First-principles data

HSE run on Ca4Bi4O8IBrCl2 (Cm) (remark: doubtful: the cell and its end members may not have kept one structure) finished: Ca4Bi4O8IBr3–Ca4Bi4O8ICl3 mixing energy (Cm endmembers as reference) = 1.922 meV atom⁻¹